Simulation summary

When Ga1 La3 (Pm-3m) is calculated with DFT (PBE), the mean atomic volume is 30.2 A^3/atom.
We ran r2SCAN meta-GGA on Hf1 N1 Ta1 (Pm) (Pm-type order, 50% pairs of dissimilar atoms) and found that its mean atomic volume is 14.1 A^3/atom.